Relaxed structures from a DFT study of one Pb atom on free-standing monolayer 1T-HfSe2 with one Se vacancy in the upper face

They can include metastable forms and reference structures, such as a clean host or a free molecule. Learned potentials proposed many of the starting structures, and made any amorphous part.

A slab (Hf16PbSe31), relaxed in r2SCAN+rVV10:
48
Lattice="15.019 0 0 -7.5095 13.0068 0 0 0 17" pbc="T T F"
Se 0.056 2.215 6.515
Se 5.616 11.853 6.507
Se 11.072 2.281 6.561
Se -5.615 11.918 6.605
Se 3.884 2.247 6.689
Se -1.915 5.416 6.722
Se 1.953 5.426 6.75
Se 7.507 8.521 6.686
Se 3.788 8.6 6.746
Se 0.006 8.668 6.738
Se 1.858 11.959 6.715
Se 7.486 2.204 6.833
Se 5.66 5.404 6.85
Se 9.349 5.423 6.836
Se -3.777 8.63 6.757
Se -1.853 11.967 6.755
Hf 13.031 1.149 7.729
Hf 1.991 1.159 7.987
Hf 7.504 10.71 7.979
Hf 0.014 4.372 8.184
Hf -3.74 10.831 8.233
Hf 3.727 10.811 8.172
Hf 9.357 1.103 8.312
Hf 11.241 4.351 8.32
Hf -1.871 7.594 8.302
Hf 1.87 7.591 8.315
Hf -0.003 10.83 8.3
Hf 5.662 1.072 8.393
Hf 3.771 4.364 8.399
Hf 5.616 7.563 8.393
Hf 9.412 7.569 8.392
Hf 7.503 4.343 8.489
Se 11.491 0.029 9.675
Se 13.229 3.032 9.68
Se 3.59 0.013 9.771
Se 1.77 3.09 9.783
Se -0.006 6.445 9.832
Se 1.926 9.793 9.828
Se 5.718 9.936 9.778
Se 9.292 9.897 9.768
Se 9.444 3.216 9.937
Se -3.732 6.488 9.92
Se -1.905 9.772 9.854
Se 0.028 12.997 9.918
Se 5.598 3.231 9.971
Se 3.722 6.528 9.952
Se 7.512 6.547 9.969
Pb 14.41 0.29 10.493

A slab (Hf16PbSe31), relaxed in r2SCAN+rVV10:
48
Lattice="15.019 0 0 -7.5095 13.0068 0 0 0 17" pbc="T T F"
Se 5.589 11.902 6.492
Se 0.05 2.193 6.57
Se 11.12 2.265 6.603
Se 7.52 8.502 6.6
Se -5.587 11.958 6.57
Se 3.895 2.25 6.671
Se -1.903 5.428 6.724
Se 1.944 5.426 6.739
Se 3.784 8.625 6.694
Se -3.764 8.652 6.722
Se 0.007 8.678 6.715
Se -1.842 11.981 6.741
Se 1.849 11.976 6.7
Se 7.508 2.217 6.805
Se 5.67 5.398 6.806
Se 9.385 5.421 6.819
Hf 13.043 1.152 7.848
Hf 7.517 10.725 7.844
Hf 2.036 1.175 8.007
Hf 3.724 10.822 8.136
Hf 0.011 4.364 8.208
Hf -3.726 10.838 8.212
Hf 9.363 1.105 8.307
Hf 11.268 4.366 8.343
Hf -1.861 7.6 8.285
Hf 1.876 7.596 8.284
Hf 5.637 7.559 8.304
Hf 9.411 7.583 8.342
Hf 0.004 10.839 8.284
Hf 5.686 1.084 8.376
Hf 3.778 4.386 8.374
Hf 7.525 4.347 8.457
Se 11.464 0.005 9.724
Se 13.228 3.067 9.706
Se 5.733 9.926 9.719
Se 9.265 9.926 9.707
Se 3.616 0.016 9.773
Se 1.819 3.129 9.769
Se 0.006 6.469 9.832
Se -1.906 9.781 9.832
Se 1.935 9.79 9.796
Se 5.62 3.247 9.937
Se 9.441 3.225 9.924
Se -3.739 6.514 9.906
Se 3.753 6.542 9.909
Se 7.51 6.568 9.926
Se 0.033 12.986 9.91
Pb 6.85 12.618 10.508

A slab (Hf16PbSe31), relaxed in r2SCAN+rVV10:
48
Lattice="15.019 0 0 -7.5095 13.0068 0 0 0 17" pbc="T T F"
Pb 7.51 10.959 6.003
Se 7.508 8.367 7.648
Se 3.925 2.269 7.689
Se 11.09 2.269 7.688
Se -0.002 2.1 7.827
Se -1.91 5.419 7.783
Se 1.906 5.418 7.784
Se 5.654 5.392 7.829
Se 9.361 5.392 7.829
Se -3.773 8.647 7.769
Se 3.769 8.647 7.769
Se -0.002 8.668 7.777
Se -1.868 11.938 7.8
Se 1.863 11.938 7.799
Se -5.618 11.994 7.794
Se 5.614 11.993 7.791
Se 7.507 2.181 7.86
Hf 2.142 1.32 9.125
Hf 12.872 1.319 9.123
Hf 7.507 10.48 9.097
Hf -0.002 4.398 9.311
Hf -1.878 7.588 9.329
Hf 1.873 7.589 9.329
Hf -3.698 10.776 9.342
Hf -0.002 10.819 9.33
Hf 3.693 10.777 9.341
Hf 5.695 1.069 9.421
Hf 9.32 1.069 9.42
Hf 3.806 4.427 9.428
Hf 11.209 4.427 9.426
Hf 5.589 7.53 9.415
Hf 9.426 7.529 9.415
Hf 7.507 4.361 9.481
Se 3.623 0.013 10.827
Se 11.393 0.014 10.826
Se 5.709 9.815 10.842
Se 9.305 9.814 10.842
Se 1.86 3.199 10.867
Se 13.155 3.198 10.865
Se -0.002 6.495 10.899
Se -1.885 9.746 10.923
Se 1.881 9.746 10.923
Se 5.616 3.235 10.984
Se 9.399 3.234 10.983
Se -3.725 6.525 10.987
Se 3.721 6.525 10.987
Se 7.508 6.528 10.997
Se -0.002 12.975 10.985

A slab (Hf16PbSe31), relaxed in r2SCAN+rVV10:
48
Lattice="15.019 0 0 -7.5095 13.0068 0 0 0 17" pbc="T T F"
Pb 5.517 9.837 6.041
Se 7.528 8.46 7.517
Se 3.911 2.269 7.606
Se 11.109 2.265 7.589
Se 7.508 2.19 7.742
Se -1.89 5.429 7.716
Se 1.883 5.443 7.749
Se 5.64 5.416 7.749
Se 9.358 5.426 7.733
Se 3.708 8.624 7.713
Se -3.767 8.658 7.724
Se 0.011 8.662 7.739
Se -1.864 11.938 7.729
Se 1.88 11.928 7.727
Se -0.017 2.073 7.804
Se -5.703 11.957 7.801
Se 5.721 11.979 7.774
Hf 2.171 1.264 9.063
Hf 12.845 1.356 9.106
Hf 7.58 10.465 9.077
Hf 5.718 1.084 9.347
Hf 9.314 1.109 9.329
Hf -0.016 4.353 9.259
Hf 11.213 4.428 9.311
Hf -1.893 7.592 9.277
Hf -3.712 10.822 9.279
Hf -0.027 10.832 9.288
Hf 3.67 10.86 9.324
Hf 7.523 4.336 9.367
Hf 3.782 4.413 9.35
Hf 1.757 7.53 9.374
Hf 5.61 7.485 9.371
Hf 9.498 7.491 9.371
Se 5.699 9.806 10.744
Se 3.686 0.036 10.792
Se 11.361 0.037 10.801
Se 1.863 3.178 10.8
Se 13.125 3.23 10.825
Se 9.349 9.779 10.814
Se 5.626 3.255 10.89
Se 9.393 3.256 10.895
Se -0.041 6.466 10.904
Se 3.738 6.532 10.938
Se 7.52 6.516 10.895
Se -1.889 9.762 10.869
Se 1.888 9.761 10.87
Se 0.012 12.995 10.923
Se -3.721 6.507 10.959

A slab (Hf16PbSe31), relaxed in r2SCAN+rVV10:
48
Lattice="15.019 0 0 -7.5095 13.0068 0 0 0 17" pbc="T T F"
Pb 15.017 0.001 6.029
Se 3.904 2.256 7.64
Se 11.111 2.257 7.641
Se 7.507 8.498 7.641
Se -0.002 8.673 7.733
Se 7.508 2.191 7.783
Se -1.886 5.418 7.757
Se 1.881 5.417 7.757
Se 5.649 5.409 7.783
Se 9.365 5.41 7.783
Se -3.763 8.669 7.756
Se 3.759 8.668 7.757
Se -1.879 11.931 7.756
Se 1.875 11.931 7.757
Se -0.002 2.089 7.877
Se -5.704 11.964 7.876
Se 5.699 11.964 7.877
Hf 2.227 1.288 9.175
Hf 12.788 1.288 9.175
Hf 7.507 10.434 9.176
Hf -1.879 7.589 9.286
Hf 1.874 7.589 9.286
Hf -0.002 10.839 9.286
Hf 5.73 1.082 9.379
Hf 9.285 1.083 9.379
Hf 7.507 4.337 9.419
Hf 3.8 4.424 9.379
Hf 11.214 4.425 9.379
Hf -0.002 4.505 9.36
Hf 5.578 7.503 9.379
Hf 9.437 7.503 9.379
Hf -3.611 10.756 9.359
Hf 3.607 10.756 9.36
Se -1.848 3.208 10.841
Se 1.843 3.207 10.84
Se -5.658 9.807 10.84
Se 5.654 9.806 10.841
Se -3.812 13.003 10.84
Se 3.808 13.003 10.84
Se 5.62 3.247 10.935
Se 9.394 3.247 10.935
Se -0.002 6.542 10.922
Se 7.507 6.516 10.934
Se -1.847 9.738 10.922
Se 1.843 9.737 10.922
Se -3.728 6.522 10.971
Se 3.724 6.521 10.971
Se -0.002 12.975 10.971
